Computed values

Crystal	Case	Functional	Remark	Transition level above valence band of Si0.75Ge0.25 (0/-1) [eV]
Si0.75Ge0.25(001)/SiO2 interface with Si0.75Ge0.25 pseudomorphically strained to Si	Si dangling bond (backed by two Si and one Ge, a model of the Pb1 centre) with B in place of the Si near the interface, within Si0.75Ge0.25, 1.0 Å from interface no. 1	HISS	one site in one model; one charge is only metastable; the same calculation in HSE06 missed its lab check	1.20
interstitial hydrogen near the interface of a HfO2/SiO2 stack on Si0.75Ge0.25(001) strained to the Si lattice	1.3 Å inside the amorphous SiO2 layer from interface 1, the top (001) Si0.75Ge0.25 face, coordinated by 1 Si when q = +1 and by 1 Si when q = -1	TASK	one site in one model; one charge is only metastable; its rebonding leaves an atom further out short of a bond; the same calculation in HSE06 missed its lab check	-0.31